Calculated properties

O-substituted SiGe (F-43m, Si-site dopant fraction 6.25%, dopant concentration 1.5×10²¹ cm⁻³), ordered alloy, periodic array of neutral dopants, at the undoped r2SCAN lattice, site symmetry mm2 by DFT (r2SCAN) (remark: not checked against measurements; the host is distorted throughout the cell; another form is close in energy, and other methods may prefer it) -> solute lattice expansion coefficient (linear strain per solute number density) -3.62 Å^3, theoretical band gap change due to dopant-induced lattice strain alone -0.025 eV